When As4 Cu3 Pt1 Sr2 in P$\bar{4}$m2 is calculated with r2SCAN, the real part of the dielectric constant at a wavelength of 633 nm is -1.1 and the imaginary part of the dielectric constant at a wavelength of 633 nm is 6.1. We ran r2SCAN on C14 TaFe$_2$ and found that its real part of the dielectric constant at a wavelength of 633 nm is 5.1 and its imaginary part of the dielectric constant at a wavelength of 633 nm is 33. We ran r2SCAN on TiPt4Zn3 in Pmma and found that its real part of the dielectric constant at a wavelength of 633 nm is 0.76 and its imaginary part of the dielectric constant at a wavelength of 633 nm is 21. When C1 In1 La1 Y2 in P4/mmm is calculated with r2SCAN, the real part of the dielectric constant at a wavelength of 633 nm is 5.4 and the imaginary part of the dielectric constant at a wavelength of 633 nm is 18. We ran r2SCAN on Au4 Ga2 Mg3 in C2/m and found that its real part of the dielectric constant at a wavelength of 633 nm is -14 and its imaginary part of the dielectric constant at a wavelength of 633 nm is 13. When Cl1 P5 Sc6 in C2/m is calculated with r2SCAN, the real part of the dielectric constant at a wavelength of 633 nm is 9.2 and the imaginary part of the dielectric constant at a wavelength of 633 nm is 7.4. We ran r2SCAN on Sc1 Zn5 Zr2 in I4/mmm and found that its real part of the dielectric constant at a wavelength of 633 nm is 6.3 and its imaginary part of the dielectric constant at a wavelength of 633 nm is 18. When Cu10 Mg1 Sr1 in Pmmm is calculated with r2SCAN, the real part of the dielectric constant at a wavelength of 633 nm is -12 and the imaginary part of the dielectric constant at a wavelength of 633 nm is 11. When LuPbH in P-6m2 is calculated with r2SCAN, the real part of the dielectric constant at a wavelength of 633 nm is 13 and the imaginary part of the dielectric constant at a wavelength of 633 nm is 17. We ran r2SCAN on Ir3 La2 Ni1 Sb4 in P$\bar{4}$m2 and found that its real part of the dielectric constant at a wavelength of 633 nm is 2.7 and its imaginary part of the dielectric constant at a wavelength of 633 nm is 12. We ran r2SCAN on Ga1 Hf3 in Cmcm and found that its real part of the dielectric constant at a wavelength of 633 nm is 2.4 and its imaginary part of the dielectric constant at a wavelength of 633 nm is 23. When ZrRh2IrB in P4/mmm is calculated with r2SCAN, the real part of the dielectric constant at a wavelength of 633 nm is 13 and the imaginary part of the dielectric constant at a wavelength of 633 nm is 13.